Calculated properties

| crystal | symmetry | functional | remark | energy of mixing from YAgSeTe and YAgSTe in the R-3m structure [meV/atom] |
|---|---|---|---|---|
| Y2Ag2SeSTe2 | Cm | HSE | doubtful: it includes the strain energy of another functional's geometry | 9.280 |